{"formula": "O4 Si1 Ti1", "sg": "No. 65", "xc": "PBE", "average electron effective mass [m₀]": 0.83}
{"formula": "NaKTa2O6", "sg": "R3", "case": "at 2 GPa", "xc": "PBEsol", "average electron effective mass [m₀]": 0.42}
{"formula": "CdZnSSe", "sg": "P3m1", "case": "+1.5% biaxial strain in the (0001) plane, other dimensions held", "xc": "PBEsol", "average electron effective mass [m₀]": 0.10}
{"formula": "InCl3", "case": "sheet", "xc": "PBEsol", "average electron effective mass [m₀]": 0.75}
{"formula": "Ag1 Cs1 I6 Pb2", "sg": "No. 123", "xc": "LDA", "average electron effective mass [m₀]": 0.35}
{"formula": "Al1 O6 Sr2 Ta1", "sg": "No. 123", "xc": "PBEsol", "remark": "doubtful", "average electron effective mass [m₀]": 0.40}
{"formula": "BaAl2HfO6", "sg": "P4/mmm", "xc": "PBE", "average electron effective mass [m₀]": 0.56}
{"formula": "Br2 H1 Na1 Zn1", "sg": "No. 47", "xc": "PBE", "average electron effective mass [m₀]": 0.68}